Calculated properties

Q: What does GLLB-SC give for Sn₄SeS₇ in P3m1?
A: The calculated band gap is 2.11 eV.

Task: estimate the optB88-vdW result for PtPdSi(100) in C2/m (9.8 Å thick film).
Answer: calculated band gap 0.00 eV

Q: What does HSE06 give for a nanosheet of ZrSSe?
A: The calculated band gap is 1.46 eV.

Task: estimate the GGA-PBEsol result for Al₅PAs₄(010) in Cm (6.0 Å thick film).
Answer: calculated band gap 0.26 eV